We ran r²SCAN on r²SCAN+rVV10 geometries on a surface Si atom (bonded to Si and 2 Ge, and to C of the adsorbate; 2.0 Å below the adsorbate-free surface's top heavy atom) beside reacted AlEt3 (split into C4H10AlCl (with Cl from the slab, with no bond to the surface) and C2H5 (on Si)) on Cl-terminated Si0.5Ge0.5(100)-(2×1) (one Cl per dimer atom) (coverage 0.82 per nm²) (remark: one random arrangement of the alloy; other products may be lower) and found that its Bader charge on Si in the ground state is 1.06 e and its Bader charge of Si with the core hole (hole charge included) is -0.23 e.
We ran r²SCAN on a Ga atom (bonded to 4 O; 2.95 Å from the defect) at an O vacancy (charge +2; the missing O was bonded to 1 In and 2 Ga; nearest metals In at 1.9 Å, Ga at 2.5 Å, Ga at 2.6 Å, Ga at 3.0 Å and Ga at 3.3 Å) in In-Ga-Zn oxide (amorphous, 2:3:1 metal atomic ratio) (remark: such values missed their lab check; a learned potential made the glass) and found that its ⁷¹Ga quadrupolar coupling constant C_Q is 15.9 MHz and its electric field gradient asymmetry parameter is 0.45.
When (011)-twinned MnP-type NiSi with Si replaced by Sn at the twin boundary (3.01 solute atoms per nm²) is calculated with LAK + Landauer transport (remark: the same calculation in r2SCAN missed its lab check on pure metals' clean boundaries; may not be converged), the change in specific resistance relative to the clean grain boundary is 0.23 fΩ m², the specific resistance (resistance × area) is 2.12 fΩ m², the R̄ is 54.2 % and the Landauer conductance per unit area is 0.2561 ×10¹⁵ S/m².
When an O atom (bonded to 3 Ga; 2.99 Å from the defect) at an O vacancy (charge 0; the missing O was bonded to 2 Ga and 1 Zn; nearest metals Ga at 1.4 Å, Ga at 1.7 Å, Zn at 2.1 Å, Ga at 3.5 Å and Ga at 3.8 Å) in amorphous ternary oxide containing gallium and zinc in a mole ratio of 2 to 1 is calculated with r²SCAN (remark: not checked against measurements; a learned potential made the glass; with the core hole its sign may differ), the O 1s BE shift (initial state only) vs. mean O BE of the defect-free film is -0.20 eV and the initial-state oxygen 1s core-electron binding energy minus that of the same atom without the defect is -0.08 eV.